DFT (PBEsol) predicts that BeCd2ZnS4 [No. 160] has a theoretical bandgap of 1.48 eV. HSEsol gives a slab cut parallel to the (101) plane of CrAl4 (about 12 Å thick ({215} on the underlying tetragonal axes), with Au for the outermost Al) a theoretical bandgap of 0.00 eV. DFT-LDA gives the ordered InP0.6Sb0.4 (100) surface [No. 5] (9.7 Å film) a theoretical bandgap of 0.93 eV. hybrid DFT (HSE06) predicts that a slab cut parallel to the (100) plane of TiPt8 (about 8 Å thick, with Ni for the outermost Pt) has a theoretical bandgap of 0.00 eV. r2SCAN+rVV10 gives the Ti3Ga (100) surface [No. 59] (9.2 Å film) a theoretical bandgap of 0.00 eV. HISS predicts that the (10-10) surface of Pd2Te3 [P-3m1] (14.2 Å film) has a theoretical bandgap of 0.00 eV. hybrid DFT (HSE06) predicts that a slab cut parallel to the (100) plane of potassium manganese fluoride (KMnF3) (about 9 Å thick, with Br for the outermost F) has a theoretical bandgap of 4.13 eV. HISS gives the ordered In0.5Al0.5Se (010) surface [No. 9] (8.7 Å film) a theoretical bandgap of 2.83 eV. DFT (PBEsol) gives the (100) surface of B2NP [Pmn21] (12.9 Å film) a theoretical bandgap of 1.05 eV. r2SCAN+rVV10 gives ordered PbSn2S1.5Se1.5 [No. 10] a theoretical bandgap of 0.00 eV. hybrid DFT (HSE06) predicts that a slab cut parallel to the (11-20) plane of Rb2YScS4 (about 8 Å thick) has a theoretical bandgap of 3.29 eV. DFT-LDA gives the PbSnSSe (010) surface [No. 11] (8.4 Å film) a theoretical bandgap of 1.06 eV. hybrid DFT (HSE06) gives SrCoNiP2 [No. 119] a theoretical bandgap of 0.00 eV. SCAN+rVV10 gives LaAuGaAl2 [No. 44] a theoretical bandgap of 0.00 eV. hybrid DFT (HSE06) predicts that CdGaSbTe [No. 160] has a theoretical bandgap of 0.61 eV. DFT (r2SCAN) predicts that Sr2Pd2In3 [No. 12] has a theoretical bandgap of 0.00 eV. DFT (r2SCAN) predicts that the (001) surface of padmaite (PdBiSe) (6.4 Å film) has a theoretical bandgap of 0.43 eV. Experiment gives bulk PdBiSe (P213) a band gap of 0 eV (a metal, no gap). N12-SX gives the ordered In0.25Al0.75P0.5Sb0.5 (11-20) surface [No. 160] (6.3 Å film) a theoretical bandgap of 0.68 eV. hybrid DFT (HSE06) predicts that the marcasite-type nickel diselenide (100) surface [No. 58] (12.1 Å film) has a theoretical bandgap of 0.00 eV. hybrid DFT (HSE06) predicts that the (101) surface of Pt4AgZn5 [P4/mmm] (8.4 Å film) has a theoretical bandgap of 0.00 eV. hybrid DFT (HSE06) predicts that Cs3Ag3P2 [No. 166] has a theoretical bandgap of 2.14 eV. HISS predicts that the Rb2PdF3Br (110) surface [No. 38] (7.2 Å film) (remark: doubtful: the cells may differ in a second way, such as a distortion that only some of them made, so their differences needn't come from the stated change) has a theoretical bandgap of 4.51 eV. r2SCAN+SOC gives the (010) surface of Pd3AgTe [P21/m] (7.1 Å film) a theoretical bandgap of 0.00 eV. HSEsol predicts that Gd2ZrO5 [No. 63] has a theoretical bandgap of 5.22 eV.